Simulation summary

freestanding HfO2 membrane with (100) faces and 2 cation layers, derived from the monoclinic P21/c polymorph, clean surface by r2SCAN+rVV10 (remark: this method missed its lab check) => change from the bulk in the spacing between cation layers 1 and 2 (counted from the surface, mean of both faces) -6.8 %
isolated slab of 2 cation layers cleaved from bulk brookite TiO2 parallel to (001), indices defined for lattice constants 9.2, 5.4, 5.1 Å, nothing adsorbed by r2SCAN+rVV10 (remark: this method missed its lab check; the film left that phase as it relaxed, and what it became depends on the search) => change from the bulk in the spacing between cation layers 1 and 2 (counted from the surface, mean of both faces) 22.8 %
free-standing (111) slab of nonpolar orthorhombic (Pbcn) Hf0.5Zr0.5O2 with 5 cation layers, indexing cell: 4.9 × 5.7 × 5.2 Å, cation order: alternating Hf/Zr planes, biaxial strain: +3%, adsorbates: none by r2SCAN+rVV10 (remark: this method missed its lab check; it may have no barrier to the lower form; only metastable) => change from the bulk in the spacing between cation layers 1 and 2 (counted from the polarization's positive face) 0.7 %, change from the bulk in the spacing between cation layers 2 and 3 (counted from the polarization's positive face) 0.6 %, change from the bulk in the spacing between cation layers 3 and 4 (counted from the polarization's positive face) 0.7 %, change from the bulk in the spacing between cation layers 4 and 5 (counted from the polarization's positive face) 0.6 %
a free-standing (001) film of 6 cation layers cut from monoclinic (P21/c) ZrO2, at +3% biaxial strain, bare by r2SCAN+rVV10 (remark: this method missed its lab check) => change from the bulk in the spacing between cation layers 1 and 2 (counted from the surface, mean of both faces) 4.8 %, change from the bulk in the spacing between cation layers 2 and 3 (counted from the surface, mean of both faces) 2.1 %, change from the bulk in the spacing between cation layers 3 and 4 (counted from the surface, mean of both faces) 2.2 %
unsupported MgO(110) film (NaCl structure, Fm-3m, 10 cation layers), 2×2 supercell, 5 H2O adsorbed on each surface per 50 Å² cell by r2SCAN+rVV10 (remark: not checked against measurements) => change from the bulk in the spacing between cation layers 1 and 2 (counted from the surface, mean of both faces) 4.9 %, change from the bulk in the spacing between cation layers 2 and 3 (counted from the surface, mean of both faces) -1.9 %, change from the bulk in the spacing between cation layers 3 and 4 (counted from the surface, mean of both faces) 0.8 %, change from the bulk in the spacing between cation layers 4 and 5 (counted from the surface, mean of both faces) -0.3 %, change from the bulk in the spacing between cation layers 5 and 6 (counted from the surface, mean of both faces) 0.3 %
a free-standing (0001) film of 4 cation layers cut from wurtzite (P63mc) ZnO, 2×2 cell, with 2 × (OH⁻ added on the positive face and H⁺ added on the negative face) per 36 Å² cell by r2SCAN+rVV10 (remark: not checked against measurements) => change from the bulk in the spacing between cation layers 1 and 2 (counted from the polarization's positive face) 0.9 %, change from the bulk in the spacing between cation layers 2 and 3 (counted from the polarization's positive face) 0.0 %, change from the bulk in the spacing between cation layers 3 and 4 (counted from the polarization's positive face) 0.5 %